* Ca₂N₈Si₅ (Cc, monoclinic), (110) face, terminated by SiN (out of SiN₂), with N beneath, from the bulk band edges: HSE06 hybrid DFT electron affinity 1.36 eV
* ordered Ge₀.₅Si₀.₅S₂ (I4̄, tetragonal), neutral germanium monovacancy, Ge-rich conditions: r2SCAN meta-GGA total moment difference (final − initial) 0.0 Bohr magnetons
* AuSbS2 (P-1): r2SCAN+rVV10 computed lowest direct energy gap with spin–orbit effects 1.31 eV
* AlBa₄Zn₃ (Pmm2, orthorhombic), (001) face, Ba-terminated, with Zn and Al beneath: r2SCAN meta-GGA work function φ 1.92 eV
* Cs3AlTe3 (P21/c), (100) surface, ending in Cs over CsTe: r2SCAN+rVV10 surface energy 0.20 J m-2
* wurtzite aluminium nitride (P6₃mc, hexagonal), nitrogen–germanium complex (Nᵢ–Ge_Al): HSE06 hybrid DFT (remark: the host may rearrange around Ge_Al–N_i(-4); Ge_Al–N_i(-4) may not be converged) E_bind (isolated defects minus complex) for Ge_Al⁻¹ + Nᵢ⁻³ ⇌ (Ge_Al-Nᵢ)⁻⁴ 0.54 eV
* Y0.25Sc0.75B2 (P6/mmm), random alloy: r2SCAN meta-GGA ΔE_mix 27.6 meV atom⁻¹, regular-solution interaction parameter 0.441 eV per shared site, ρ_calc 4.05 g/cm³, relative excess volume V^E/V_Vegard 0.5 %
* calcium difluoride (Fm3̄m, cubic), fluorine monovacancy: DD-RSH-CAM zero-phonon line for hole capture in charge state 0 10.43 eV, relaxation energy for hole capture in charge state 0 1.99 eV, average phonon energy for hole capture in charge state 0 40 meV, lower limit of the Huang-Rhys parameter for hole capture at q = 0 49.8, classical barrier for nonradiative hole capture in charge state 0 8.94 eV, PL band maximum ħω_max for radiative capture of a VBM hole in charge state 0 8.44 eV
* ordered Hf₀.₅Zr₀.₅O₂ (Pc, monoclinic), vacancy–silicon complex (V_Zr–Si_Hf), alloy with ordered site occupancy: r2SCAN meta-GGA (remark: the host may rearrange around Si_Hf–v_Zr(-1); Si_Hf–v_Zr can rearrange into a lower defect) metastable double acceptor level (-1/-2) above E_v 1.29 eV
* LiBaAs (P-6m2), Ge on As's site: r2SCAN+rVV10 with HSE06 band edges donor level (+1/0) above E_v 0.21 eV, donor level (+1/0) below E_c 1.02 eV, acceptor level (0/-1) above E_v 0.65 eV, acceptor level (0/-1) below E_c 0.57 eV
* dicalcium plumbide (Pnma, orthorhombic), boron substituting for lead, at the chemical potential limit most favorable to the defect: r2SCAN with HSE06 band edges defect formation energy with E_F halfway between the VBM and CBM 1.83 eV
* bixbyite diindium trioxide, strontium substituting for indium, site at 0 0 0, multiplicity 8, Wyckoff letter a: DD-RSH-CAM (remark: further charges may be stable) zero-phonon line (ZPL) for electron capture at q = 0 1.99 eV, reorganisation energy λ for electron capture by a centre of charge 0 1.40 eV, average vibrational quantum for electron capture by a centre of charge 0 44 meV, lower-bound Huang-Rhys factor for capture of an electron by the defect with charge 0 31.9, classical energy barrier to non-radiative electron capture by the defect in charge state 0 0.06 eV
* barium aluminum niobate (Fm3̄m, cubic), neutral barium monovacancy, Ba-rich conditions: r2SCAN meta-GGA unrelaxed E_form 10.33 eV, total moment difference (final − initial) 0.0 Bohr magnetons
* O₂RbSm (R3̄m, rhombohedral), rubidium monovacancy: r2SCAN with HSE06 band edges (remark: further charges may be stable; 4f levels left out) acceptor level (0/-1) above E_v 0.83 eV, acceptor level (0/-1) below E_c 4.10 eV
* N₃O₉Sc (P2₁/c, monoclinic): r2SCAN+rVV10 computed E_g (1L) 3.68 eV
* NSc₂Zr (Immm, orthorhombic), (001) face, Sc-terminated, with ZrN beneath: r2SCAN meta-GGA work function φ 3.27 eV